Calculated properties

Crystal & Symmetry & Case & Method & Result \\
\hline
CoCuCrS4 & P222 & - & rVV10 & N(E) within ~0.4 eV of E$_{F}$ 0.488 states/eV per atom; spin polarisation in the vicinity of the Fermi level -56.11 %; shear modulus (VRH average) 14.62 GPa; Young's modulus (Voigt–Reuss–Hill average) 37.98 GPa; highest zone-center phonon frequency of the computed cell 455.5 cm⁻¹; largest local magnetic moment (spin contribution) 1.469 μB \\
monoclinic ScCo$_{2}$Cd & No. 12 & - & PBEsol & N(E) within ~0.4 eV of E$_{F}$ 1.083 states/eV per atom; spin polarisation in the vicinity of the Fermi level -52.68 %; highest zone-center phonon frequency of the computed cell 258.3 cm⁻¹; largest local magnetic moment (spin contribution) 0.478 μB \\
orthorhombic TiVIr$_{2}$O$_{8}$ & No. 71 & - & SCAN & N(E) within ~0.4 eV of E$_{F}$ 0.393 states/eV per atom; spin polarisation in the vicinity of the Fermi level 18.91 %; largest local magnetic moment (spin contribution) 0.963 μB \\
V3Zn6Al2Ga & C2/m & -0.75% biaxial strain in the (001) plane & SOGGA11 & N(E) within ~0.4 eV of E$_{F}$ 0.455 states/eV per atom; strain-induced change in total energy 1.343 meV atom⁻¹; mean biaxial stress (tension positive) -1.718 GPa \\
Au6LiAg & Cmmm & - & AM05 & N(E) within ~0.4 eV of E$_{F}$ 0.277 states/eV per atom \\
tetragonal RhCo$_{2}$Al$_{3}$ & No. 123 & - & LDA & N(E) within ~0.4 eV of E$_{F}$ 0.437 states/eV per atom; largest local magnetic moment (spin contribution) 0.000 μB \\
ZrMo3S6Te2 & P3m1 & - & PBEsol & N(E) within ~0.4 eV of E$_{F}$ 0.225 states/eV per atom; largest local magnetic moment (spin contribution) 0.000 μB \\
Ba2HfTiRh2P4 & C222 & - & HSE12 & N(E) within ~0.4 eV of E$_{F}$ 0.282 states/eV per atom; highest zone-center phonon frequency of the computed cell 368.1 cm⁻¹; mixing energy relative to BaTiRhP$_{2}$ and BaHfRhP$_{2}$ in the I$\bar{4}$m2 structure 7.093 meV atom⁻¹ \\
orthorhombic TaMo$_{2}$Pt & No. 40 & - & r2SCAN & N(E) within ~0.4 eV of E$_{F}$ 0.969 states/eV per atom; shear modulus (VRH average) 103.6 GPa; Young's modulus (Voigt–Reuss–Hill average) 274.7 GPa; highest zone-center phonon frequency of the computed cell 276.3 cm⁻¹; Poisson's ratio (Hill) 0.326; v$_{L}$ (polycrystal) 5.232 km/s \\
monoclinic RbKTl$_{2}$In$_{4}$Te$_{4}$ & No. 12 & - & PBEsol & N(E) within ~0.4 eV of E$_{F}$ 0.257 states/eV per atom \\
tetragonal RhCdAuZn$_{3}$ & No. 139 & - & r2SCAN & N(E) within ~0.4 eV of E$_{F}$ 0.272 states/eV per atom; highest zone-center phonon frequency of the computed cell 235.9 cm⁻¹; mixing energy relative to RhAu$_{2}$Zn$_{3}$ and RhCd$_{2}$Zn$_{3}$ in the P4/mmm structure -23.84 meV atom⁻¹ \\
orthorhombic LaAgHgGa$_{2}$ & No. 22 & - & GAM & N(E) within ~0.4 eV of E$_{F}$ 0.607 states/eV per atom \\
NbPt & P4/mmm & - & BLYP & N(E) within ~0.4 eV of E$_{F}$ 0.662 states/eV per atom \\
NbAu3 & R-3m & - & optB86b-vdW & N(E) within ~0.4 eV of E$_{F}$ 1.685 states/eV per atom \\
monoclinic HfZr$_{4}$TiSn$_{2}$ & No. 12 & - & GAM & N(E) within ~0.4 eV of E$_{F}$ 1.284 states/eV per atom; mixing energy relative to Zr$_{5}$TiSn$_{2}$ and Hf$_{5}$TiSn$_{2}$ in the I4/mmm structure 1.160 meV atom⁻¹ \\
La2InGa3Al4 & Amm2 & - & r2SCAN & N(E) within ~0.4 eV of E$_{F}$ 0.435 states/eV per atom; highest zone-center phonon frequency of the computed cell 286.5 cm⁻¹; mixing energy relative to LaGa$_{2}$Al$_{2}$ and LaIn$_{2}$Al$_{2}$ in the I4/mmm structure 6.015 meV atom⁻¹ \\